First-principles data

1. Ni5Pt7 [C2/m]: DFT-r2SCAN elongation of the equilibrium shape 1.02, flatness of the equilibrium shape 1, share of the equilibrium shape on its main form of face 40 %, mean surface energy of the equilibrium shape 1.809 J/m², formation energy of a 5 nm particle 0.119 eV per atom, sphericity of the equilibrium shape 0.92